DFT-PBEsol gives the (1 0 0) surface of Sc2PdSi2 (space group No. 127) (12.6 Å slab) a specific surface energy of 1.80 J/m².